Simulation summary

Al2As4In3Sb (P1) | PBEsol+D3(BJ) (remark: doubtful: the gap is so narrow that the bands may be inverted) | harmonic average of the effective mass of holes over crystal directions 0.063 m_0
Al2AsGaP2 (Cm) | DFT (PBEsol) | harmonic average of the effective mass of holes over crystal directions 0.260 m_0 | arithmetic mean of the Voigt and Reuss shear moduli 45.38 GPa | isotropic Young's modulus in the Voigt–Reuss–Hill (VRH) scheme 114.7 GPa | ν_VRH 0.264 | estimated Vickers hardness (empirical correlation) 6.853 GPa | longitudinal sound speed in the polycrystalline material 6.438 km s⁻¹